Ru substituting for Al at the coincidence interface of Al-terminated θ-CuAl2(001) with Ti(0001), one solute atom per 1.08 nm², matched at 3:15 surface cells, rotated by 15°, Ti strained by 0.1% and -3.6% by RPBE (remark: not checked against measurements; an idealized interface, with no sites tried inside the Ti; the partner has distorted; the interface was relaxed in a higher electronic state) → impurity segregation energy at the most favourable site with respect to a substitutional lattice site in bulk CuAl2 (negative = exothermic) -1.07 eV